DFT results

| Formula | Case | Theory | Remark | Distance from the molecule-derived O to the attacked Si site [Å] |
|---|---|---|---|---|
| a-Si:H with C_H = 10 at.% (simulation cell: H12Si108) | reaction Si-H + CH3OH → Si-OCH3 + H2 of one molecule with one Si-H bond, at one 1.5 Å bond picked as typical, with the attacked Si bonded to H at 1.50, Si at 2.33, Si at 2.35 and Si at 2.48 Å, and the leaving H to 1 Si, in the product | r2SCAN+rVV10 | a learned potential made the glass | 1.68 |